Computed values

With r2SCAN, we obtain for NiGe (P4/nmm) an energy of the cheapest swap of two unlike atoms of 1.47 eV.
Calculations on BeZnSi$_{2}$N$_{4}$ (I$\bar{4}$) with r2SCAN yield a density of 4.18 g/cm³, an energy above competing phases of 51 meV/atom and a cohesive energy of 5.35 eV/atom.
Calculations on InScTe$_{3}$ (R$\bar{3}$m) (without spin polarization) with r2SCAN yield an energy of formation of -0.92 eV/atom.
Calculations on Al$_{2}$WV$_{3}$C$_{2}$ (P6$_{3}$/mmc) with r2SCAN yield a shear modulus of 140 GPa and a Young's modulus of 340 GPa.